DFT results

According to MS0, Mg4AlSe5 [No. 139] (remark: doubtful: it includes the strain energy of another functional's geometry) has a formation enthalpy of -1.14 eV/atom.
According to DFT-r2SCAN, Hg3SeTe2 [No. 8] (ordered Cm structure) has a formation enthalpy of -0.20 eV/atom.
At the r2SCAN+rVV10 level, Sr2NiO3Br [No. 129] shows a total magnetic moment per atom of 0.14 Bohr magnetons per atom.
At the MACE-MPA-0 (machine-learned potential) level, Mg2PbS3 [No. 164] shows a shear modulus (VRH average) of 36.20 GPa, an isotropic Young's modulus in the Voigt–Reuss–Hill (VRH) scheme of 91.50 GPa, a C11 of 106.9 GPa, a C12 of 42.79 GPa, a C13 of 41.08 GPa and a C33 of 117.4 GPa.
At the WC level, CuAlS2 [No. 115] shows a formation enthalpy of -0.90 eV/atom.
At the PET-OMat-S (machine-learned potential) level, Mo4Pd5Pt3 [No. 5] shows a formation enthalpy of -0.23 eV/atom.
At the DFT-PBEsol level, Sc3SnP2 [No. 194] (remark: without LO-TO splitting) shows a top zone-centre optical mode of 365 1/cm.
At the DFT-PBEsol level, BaCuTeF [No. 129] (remark: without LO-TO splitting) shows a top zone-centre optical mode of 245 1/cm.